* MnCoPtAl (F-43m), (110) surface, 8.4 Å film: DFT (PBEsol) vacuum work function 4.82 eV
* Ba2LaRuO6 (R-3), F substituting for O, 1 in 18: PBEsol+DMFT (remark: not the ground state) long-time d-shell moment in the paramagnet (maximum over sites) 2.467 μB, max. instantaneous d moment 2.762 μB
* MgNi4As2 (P42/mnm, No. 136), (001) surface plane, d_slab = 5.5 Å: r2SCAN meta-GGA vacuum work function 4.48 eV
* zinc thioindate (P63mc, No. 186): rev-vdW-DF2 unit cell dimension a 3.897 Å, cell parameter along the c axis 24.62 Å [observed: a = 3.85, c = 24.68 Å (polytype IIb, 300 K)]
* Ti5Nb3CN7 (Cm, No. 8), Zr atom occupying a Ti lattice site (site 3 of 4), site fraction 1/10: DFT (PBEsol) substitution energy 0.23 eV
* BaAl2Po4 (I422, No. 97): DFT-LDA directionally averaged hole effective mass (harmonic mean) 0.189 m₀
* Au2Cu3InSn6 (Cm, No. 8), neutral missing Cu atom (next to 1 Au, 1 Cu and 6 Sn), calculated in a cell of 36 atoms: r2SCAN+D3(BJ)+SOC N(E) within ~0.4 eV of EF 0.348 states/eV per atom
* ordered Sb2S0.5Te2.5 (Pm, No. 6), Br atom occupying a Te lattice site (site 2 of 5), site fraction 1/20: rVV10 (remark: doubtful) substitution energy -0.85 eV
* TiNiP (Pnma, No. 62), (001) surface plane, d_slab = 10.3 Å: WC N(E) within ~0.2 eV of EF 0.912 states/eV per atom
* La2Pd4GaAl3 (C222, No. 21), Hf atom occupying a La lattice site, site fraction 1/6: r2SCAN meta-GGA substitution energy 1.77 eV
* Mg8In (I4/mmm, No. 139), neutral B interstitial, calculated in a cell of 27 atoms: HSE06 hybrid DFT N(E) within ~0.4 eV of EF 0.306 states/eV per atom
* ZnAl (P4/nmm, No. 129), (100) surface plane, d_slab = 7.0 Å: r2SCAN meta-GGA vacuum work function 3.97 eV
* TiW2 (I4/mmm, No. 139), neutral antisite W on the Ti sublattice, 27-atom supercell, W-rich conditions: HSE06 hybrid DFT (remark: doubtful: it includes the strain energy of another functional's geometry) defect formation enthalpy ΔHf -0.40 eV
* PbMn2O6 (P-31m, No. 162), vanadium atom occupying a Mn lattice site, site fraction 1/6: rev-vdW-DF2 (remark: not the ground state) N(E) within ~0.4 eV of EF 0.299 states/eV per atom, DOS spin polarization near EF 40.50 %, net spin magnetisation per cell 14.03 μB, maximum local spin moment 2.516 μB
* ZrIr2In (I4/mmm, No. 139), (100) surface plane, d_slab = 4.3 Å: HSE06 hybrid DFT calculated energy gap 0.00 eV
* Fe7CoB4 (Amm2, No. 38), Mn atom occupying a Fe lattice site (site 2 of 5), site fraction 1/21: r2SCAN meta-GGA substitution energy 0.03 eV
* GeSi13 (Cm, No. 8), neutral missing Si atom (site 13 of 13), 28-atom supercell, Ge-rich conditions: DFT (PBEsol) defect formation enthalpy ΔHf 3.29 eV
* AgCuO2 (P21/c, No. 14), (001) surface plane, d_slab = 12.0 Å: r2SCAN meta-GGA surface energy per unit area 1.13 J m-2
* Ta2Ti (P63/mmc): LAK (remark: doubtful: it includes the strain energy of another functional's geometry) mixing energy relative to Ti and Ta in the P6/mmm structure 12.14 meV/atom
* Ba5SrS3I6 (Cm, No. 8): r2SCAN+D3(BJ) V/N 41.8 A^3/atom
* Zr6Mn7 (R-3m), (10-11) surface, 4.2 Å film: r2SCAN meta-GGA N(E) within ~0.2 eV of EF 1.256 states/eV per atom
* Co3Si (P63/mmc, No. 194), Sn atom occupying a Co lattice site, site fraction 1/18: DFT (PBEsol) substitution energy 1.92 eV
* B20 nickel monosilicide: r2SCAN meta-GGA unit cell dimension a 4.465 Å
* Tl3TaS4 (I-43m, No. 217), Nb atom occupying a Ta lattice site, site fraction 1/4: DFT (PBEsol) calculated width of the largest electronic gap close to EF 2.371 eV, calculated E_gap (HOMO-LUMO) 2.371 eV [observed: undoped Tl3TaS4 (I-43m): optical gap = 2.6 eV (optical transmittance edge)]
* Fe3SnGe (R-3m, No. 166), (10-11) surface plane, d_slab = 12.7 Å: PET-OMat-S (machine-learned potential) surface energy per unit area 1.10 J m-2
* PdAl (P213), Sn substituting for Pd, 1 in 32: TM N(E) within ~0.4 eV of EF 0.173 states/eV per atom
* Sc2CoAl8 (P4/mmm), Ti substituting for Sc, 1 in 8: PET-OMat-S (machine-learned potential) substitution energy 0.33 eV
* FrRbMnF6 (F-43m), neutral Rb-on-Fr antisite, 36-atom cell: r2SCAN meta-GGA average nearest-neighbor outward relaxation at the defect site -0.099 Å, largest host-atom relaxation distance 0.109 Å
* TiRh2Fe (C2/m, No. 12): PET-OMat-S (machine-learned potential) second-order elastic constant C44 104.9 GPa, Poisson's ratio νH in the Hill approximation 0.283, longitudinal wave speed cL in a polycrystal 5.454 km/s, isotropic aggregate VS 3.002 km/s, elastic Debye temperature θD 414.9 K
* Ti6In2O (P-3m1): DFT (PBEsol) (remark: without LO-TO splitting) highest-frequency Γ mode without LO–TO splitting 477 cm⁻¹
* Ta3Nb4Rh (P4/mmm, No. 123), (110) surface plane, d_slab = 4.6 Å: DFT (PBEsol) surface energy per unit area 2.50 J m-2
* Ir3Si (I4/mcm, No. 140): TASK N(E) within ~0.4 eV of EF 0.519 states/eV per atom